r²SCAN+rVV10//rev-vdW-DF2 run on AlHI* → AlI* + H* on the Al-terminated Ni2Al3(10-11) surface (remark: the same calculation in rev-vdW-DF2 missed its lab check) finished: intrinsic activation energy of the surface step, from the adsorbed reactant = 0.35 eV
optB88-vdW//rev-vdW-DF2 run on CCHCH2CHCCHCO* dissociation into CHCCHCH2CHC* and CO* on Pt(111) (remark: the same calculation in rev-vdW-DF2 missed its lab check) finished: intrinsic activation energy of the surface step, from the adsorbed reactant = 1.09 eV
rev-vdW-DF2 run on reaction Ru(CH3CH)Cp(CO)2* → RuCp(CO)2* + CH3CH* on Ru(10-11) (remark: this method missed its lab check; an adsorbate's ring lies on the surface, and has nearly left its metal; a lower path, on which other bonds change too, may exist) finished: intrinsic activation energy of the surface step, from the adsorbed reactant = 0.23 eV
RPBE//rev-vdW-DF2 run on dissociation of adsorbed AlCl3 into adsorbed AlCl2 and Cl on Al/Sc-terminated Al3Sc(111) with 5.2 preadsorbed I atoms per nm², 1.16 nm² cell (remark: the saddle has no imaginary mode on a rigid slab; the layer rearranges into a higher form than its reference, and a lower one may exist) finished: intrinsic activation energy of the surface step, from the adsorbed reactant = 0.96 eV
r²SCAN+rVV10//rev-vdW-DF2 run on dissociation SiCl4* → SiCl3* + Cl* on the mixed Ru/Si-terminated RuSi(110) surface (CsCl structure) precovered with 6.2 CO per nm², 0.97 nm² cell (remark: the same calculation in rev-vdW-DF2 missed its lab check on clean surfaces' barriers; DFT didn't follow the whole path) finished: intrinsic activation energy of the surface step, from the adsorbed reactant = 1.25 eV, apparent activation barrier, referenced to the gas-phase reactant = 0.63 eV
optB88-vdW//rev-vdW-DF2 run on TiBr4* dissociation to TiBr3* and Br* on CH3-precovered (8.8 nm⁻²), Si-terminated C54-TiSi2(111), 1.36 nm² cell (remark: the same calculation in rev-vdW-DF2 missed its lab check on clean surfaces' barriers; the surface itself rearranges; the layer rearranges into a higher form than its reference, and a lower one may exist; may include a further rebuilding of the surface) finished: intrinsic activation energy of the surface step, from the adsorbed reactant = 1.56 eV, apparent activation barrier, referenced to the gas-phase reactant = 0.88 eV
r²SCAN+rVV10//rev-vdW-DF2 run on surface step SiH3N(CH3)2* → N(CH3)2* + SiH3* on Si-terminated tetragonal WSi2(112) with a preadsorbed CO coverage of 9.6 nm⁻², 1.24 nm² cell (remark: the same calculation in rev-vdW-DF2 missed its lab check on clean surfaces' barriers; the surface itself rearranges; the layer rearranges into a lower form than its reference; an adsorbed state may be short-lived; the layer has a lower arrangement that the search missed; counts from the reactant's rearranged layer; the top may be too high, as its layer is in a higher form than the reactant's; the search may have missed a lower arrangement of the layer; may include a further rebuilding of the surface; the layer is metastable) finished: intrinsic activation energy of the surface step, from the adsorbed reactant = 1.35 eV
optB88-vdW//rev-vdW-DF2 run on reaction acac* → CH3C(CH)O* + CH3CO* on Al/Ru-terminated RuAl(110), acac: acetylacetonate (remark: the same calculation in rev-vdW-DF2 missed its lab check) finished: intrinsic activation energy of the surface step, from the adsorbed reactant = 0.77 eV
rev-vdW-DF2 run on bond scission in HCOOH* to give HCO* and OH* on Mo(110) with a pre-existing N(CH3)2 adlayer of density 4.5 nm⁻², 1.12 nm² cell (remark: this method missed its lab check on clean surfaces' barriers; the layer rearranges into a higher form than its reference, and a lower one may exist) finished: intrinsic activation energy of the surface step, from the adsorbed reactant = 0.47 eV, reverse activation energy relative to the separately adsorbed products = 1.87 eV, ETS(covered) − ETS(clean), both relative to the gas phase = 0.95 eV
rev-vdW-DF2 run on reaction Ni(Me-amd)* → Ni(CH3NC(CH3)NCH2)* + H* on Al-terminated NiAl(100), Me-amd: N,N'-dimethylacetamidinate (remark: this method missed its lab check; the barrier may be too low, as DFT didn't follow the whole path) finished: intrinsic activation energy of the surface step, from the adsorbed reactant = 0.59 eV
rev-vdW-DF2 run on decomposition of SiH3N(CH3)2* to SiH2N(CH3)2* + H* over silicon-terminated Mo3Si(110) with preadsorbed oxygen (16.3 atoms/nm²), 1.35 nm² cell (remark: this method missed its lab check on clean surfaces' barriers; the surface itself rearranges; the layer rearranges into a lower form than its reference; it may split as it lands; counts from the reactant's rearranged layer; the top may be too high, as its layer is in a higher form than the reactant's; the search may have missed a lower arrangement of the layer; may include a further rebuilding of the surface) finished: intrinsic activation energy of the surface step, from the adsorbed reactant = 1.34 eV
rev-vdW-DF2 run on the reaction CH2OH* → CH2* + OH* on Mo/Si-terminated tetragonal MoSi2(110) (remark: this method missed its lab check) finished: intrinsic activation energy of the surface step, from the adsorbed reactant = 0.42 eV